We ran PET-OMAD-S (machine-learned potential) on GeNb3C3Sn (R3m) and found that its lowest optical phonon frequency at Γ (imaginary shown as negative) is 42.32 cm-1. When the zinc indium oxide Zn3In2O6 (R3m) (under biaxial strain of +3% in the (0001) plane, other dimensions fixed) is calculated with HSE06 hybrid DFT, the lowest optical phonon frequency at Γ (imaginary shown as negative) is 58.34 cm-1. We ran HSE06 hybrid DFT on half-Heusler TaIrGe and found that its lowest optical phonon frequency at Γ (imaginary shown as negative) is 184.3 cm-1. When intermetallic CoNi7 (Fm-3m) (lattice parameters set to CoIr7 values) is calculated with DFT (PBEsol), the lowest optical phonon frequency at Γ (imaginary shown as negative) is 78.95 cm-1.